First-principles data

According to HSE06 ΔSCF on r²SCAN geometries, a pair made of Sn substituting for Ga and a Zn-on-Ga antisite in indium gallium zinc oxide [P2/m] (Ga and Zn ordered in rows, charge 0, atom: O with 3 Zn at 1.99 to 2.05 Å and 1 Sn at 2.07 Å, 2.0 Å from the defect) (remark: such values missed their lab check) has a ΔEB(O 1s) relative to the same site in the perfect lattice of 0.15 eV and an O 1s core-level binding energy shift relative to the average over O sites in the perfect crystal of 0.21 eV.
According to HSE06 ΔSCF, an O atom (bonded to 2 Si at 1.62 to 1.82 Å and 1 La at 2.48 Å; 0.4 Å into the amorphous SiO2 from the SiO2/HfO2 interface nearest the channel's lower face) in a stack of La-doped HfO2/SiO2 bilayer on the Si(001) substrate (remark: atoms' shifts narrowly missed their lab check; one small model of the interface) has an O 1s photoelectron peak shift in binding energy, zeroed at the mean line within the amorphous SiO2 film on the channel's upper side of -0.69 eV.
At the HSE06 ΔSCF on r²SCAN geometries level, an O atom (of a hydroxyl; neighbours Zn at 1.97 Å (which has 4 O), In at 2.11 Å (5 O); H at 0.967 Å; 0.97 Å from the defect) at interstitial H (charge +1; as a hydroxyl; nearest metals Zn at 2.5 Å, In at 2.6 Å, Ga at 2.6 Å, In at 3.3 Å and Ga at 3.4 Å) in amorphous In-Ga-Zn oxide (In:Ga:Zn = 4:2:3) (remark: a learned potential made the glass; includes a lasting rearrangement of the glass; without the cell's charged background, about 0.2 eV higher per unit of positive charge) shows an O 1s XPS binding energy shift vs. the mean over O atoms in the defect-free film of 1.31 eV.
According to PBEsol ΔSCF on r²SCAN+rVV10 geometries, an O atom (in ClH3MoO3; bonded to H and Mo; donating an H bond to O) of the adsorbed product of the step O-MoCl2(OH)2* + H2O → O-MoCl(OH)3* + HCl (earlier: MoCl5 binds at O-H and loses Cl as HCl, then H2O replaces the grafted group's Cl with OH, releasing HCl (twice)) on low-cristobalite SiO2 (101) facet terminated by single silanols at 4.9/nm² (adsorbed at a surface density of 0.61 × 10¹⁴ per cm²) (remark: not checked against measurements; the product may have lower forms) has a shift in O 1s core ionisation energy relative to oxygen attached to 2 H in H2O gas of -2.56 eV.
At the r²SCAN ΔSCF level, an O atom (bonded to 2 Si at 1.62 to 1.64 Å with an angle of 142°; 3.5 Å into the amorphous SiO2 from the electrode's outer plane) in a stack of TiN(001)/a-SiO2/TiN(001) stack with 1.7 extra O atoms per nm² (remark: atoms' shifts narrowly missed their lab check; one small model of the interface; the shift's zero is unsure by a few tenths of an eV) shows a core-level shift (CLS) of O 1s from its mean binding energy in amorphous SiO2 between 3 and 5.5 Å from the metal of 0.10 eV.
According to LAK ΔSCF on r²SCAN geometries, an O atom (neighbours Zn at 1.95 Å (which has 4 O), In at 2.04 Å (5 O), In at 2.08 Å (5 O); 3.53 Å from the defect) at an O vacancy holding one H (charge -1; as H on metal; the missing O was bonded to 1 In, 1 Ga and 2 Zn; nearest metals Zn at 1.9 Å, Ga at 1.9 Å, Zn at 2.4 Å, In at 3.2 Å and Ga at 3.4 Å) in amorphous In-Ga-Zn oxide (In:Ga:Zn = 3:1:2) (remark: not checked against measurements; a learned potential made the glass; it may ionize in a larger cell; metals trap two of the electrons, and in HSE06 such forms are almost never as stable as charge +1; without the cell's charged background, about 0.2 eV higher per unit of positive charge) has an O 1s XPS binding energy shift vs. the mean over O atoms in the defect-free film of -0.51 eV.
At the r²SCAN ΔSCF level, an O atom (neighbours In at 2.08 Å (which has 5 O), In at 2.11 Å (5 O), In at 2.24 Å (6 O), In at 2.29 Å (7 O); 2.52 Å from the defect) at interstitial H (charge -1; as H on metal; nearest metals In at 1.9 Å, In at 2.0 Å, In at 2.8 Å, In at 2.8 Å and In at 3.3 Å) in amorphous form of In2O3 (remark: not checked against measurements; a learned potential made the glass; usually not the lowest form at this charge; without the cell's charged background, about 0.2 eV higher per unit of positive charge) shows an O 1s XPS binding energy shift vs. the mean over O atoms in the defect-free film of -0.47 eV.
According to HSE06 ΔSCF, an O atom (bonded to 2 Si at 1.63 Å with an angle of 128°; 3.2 Å from the defect's centre; 2.1 Å into the amorphous SiO2 from the interface) at an O dangling bond (backed by one Si) with Cl in place of the O (charge 0; 4.0 Å into the amorphous SiO2 from the interface) in a stack of SiO2-covered Si(001) (remark: atoms' shifts narrowly missed their lab check; one small model of the interface) has a ΔEB(O 1s) referenced to the average line position inside the a-SiO2 layer without the defect of -0.56 eV.